formula, symmetry, case, method, remark, result, expt.
BiOSbTe2, "Cmc21, #36", -, EV93, -, reciprocal of the direction-averaged inverse hole effective mass 0.468 mₑ, -
BaO6Ru2Sr, "Imm2, #44", [001] axis strained uniaxially by +0.75%, HSE, -, net spin moment 0.40 μ_B/atom, -
Ag2As2BaMgO8, "P-3, #147", -, r²SCAN, -, E_f -1.79 eV/atom, -
AgLiPbSe2, "P2/c, #13", -, Hartree-Fock, -, calculated lowest direct bandgap 7.504 eV, -
Cs2F6Pb, "Fm-3m, #225", same cell size and shape as Cs2SnF6, r²SCAN, -, static dielectric constant κ 6.0, -
Fe4Co3Ni, I4/mmm, -, GGA-PBEsol, -, average DOS within approximately ±0.2 eV of the Fermi level 1.067 states/eV per atom; spin polarisation near the Fermi level -74.13 %; largest atomic spin magnetic moment 2.681 Bohr magnetons, -
BPbTm3, "Pm-3m, #221", -, GGA-PBEsol, -, net spin moment 0.95 μ_B/atom, -
AgF6InLi2, "R3, #146", -, SevenNet-0 (machine-learned potential), -, softest optical mode frequency at q = 0 (negative if unstable) 58.27 1/cm, -
ordered Ta0.5Nb0.5Pd2, "Cmmm, #65", (001) plane strained biaxially by +1%, HSE, -, average DOS within approximately ±0.2 eV of the Fermi level 0.352 states/eV per atom; ΔE vs. the undeformed cell 4.197 meV atom⁻¹; average in-plane stress (σ_xx + σ_yy)/2 (tensile > 0) 4.170 GPa, -
C6H5N3OS, "P21, #4", at 6 GPa, HSE06+D3(BJ), doubtful, m_e* 6.28 mₑ, -
NaPb2S4Y, "P2/m, #10", -, r²SCAN50, -, calculated lowest direct bandgap 4.071 eV, -
zircon-type GdO4V, -, "+1.5% uniaxial deformation along [110], cell otherwise fixed", r²SCAN, -, m_e* 1.10 mₑ, -
Cu5Pt7, "P3m1, #156", -, BLYP, -, average DOS within approximately ±0.4 eV of the Fermi level 0.774 states/eV per atom, -
BaPbAsCl, Pmm2, -, r²SCAN+rVV10, -, atomic volume 32.4 Å^3/atom, -
AgMg3Nb6, "Amm2, #38", -, HSEsol+SOC, -, atomic volume 18.5 Å^3/atom, -
Ti2ZrCo3, P4/mmm, -, HSEsol, -, calculated bandgap energy 0.00 eV, -
AlGa2N2P, "Imm2, #44", -, GAM, -, softest optical mode frequency at q = 0 (negative if unstable) 153.7 1/cm; optical absorption threshold at 10 per micron 3.063 eV; reflectance (589 nm) 24.09 %; refractive index at 589 nm 2.921; optical extinction coefficient at a wavelength of 589 nm 0.131; refractive index at 193 nm 2.518, -
Co4PSi3Y2, "P4mm, #99", [110] axis strained uniaxially by -1%, GGA-PBEsol, -, average DOS within approximately ±0.2 eV of the Fermi level 0.624 states/eV per atom; spin polarisation near the Fermi level 13.39 %; largest atomic spin magnetic moment 0.260 Bohr magnetons; ΔE vs. the undeformed cell 0.971 meV atom⁻¹; applied uniaxial stress (σ > 0 for tension) -2.282 GPa, -
GeO2, "Fm-3m, #225", -, HSE06+D3(BJ), -, calculated lowest direct bandgap 3.113 eV, "GeO2 (rutile, P42/mnm): band gap = 4.68 eV"
Al2S3, "C2/c, #15", same cell size and shape as Al2Se3, LDA, "doubtful: a control may not isolate what it is meant to, or may not be quite as described", calculated bandgap energy 1.46 eV, unstrained Al2S3 (wurtzite): band gap = 4.1 eV (298 K)
SSeTe2Zn4, "C2/m, #12", -, r²SCAN, -, average DOS within approximately ±0.2 eV of the Fermi level 0.238 states/eV per atom, -
CdZn4Se3Te2, Cm, "+1.6% biaxial strain in the (001) plane, other dimensions held", SevenNet-0 (machine-learned potential), -, ΔE vs. the undeformed cell 4.316 meV atom⁻¹; average in-plane stress (σ_xx + σ_yy)/2 (tensile > 0) 1.544 GPa, -
FeMoV6, "P4/mmm, #123", (001) plane strained biaxially by +1.6%, GGA-PBEsol, -, calculated bandgap energy 0.00 eV, -
C7H10O5, P21, at 0.5 GPa, r²SCAN+D3(BJ), doubtful: two programs disagree under rVV10, b-axis lattice constant 7.608 Å; volume strain ε_V -3.769 %, -